- CH3CH2OH on Rh(111) with 3.0 preadsorbed CH2CHCH2 per nm², surface cell area 1.01 nm²: rev-vdW-DF2 maximum C-H bond length within the adsorbate 1.11 angstrom, length of the C–C bond in the adsorbed state 1.52 angstrom, internal C-O bond length of the adsorbate 1.43 angstrom, internal O-H bond length of the adsorbate 0.99 angstrom
- CH3CHOH on Ru(0001) with 9.8 preadsorbed CO per nm², surface cell area 1.02 nm²: rev-vdW-DF2 (remark: includes a transfer of charge that depends on the cell, and is probably overstated) maximum C-H bond length within the adsorbate 1.11 angstrom, length of the C–C bond in the adsorbed state 1.45 angstrom, internal C-O bond length of the adsorbate 1.26 angstrom, internal O-H bond length of the adsorbate 1.06 angstrom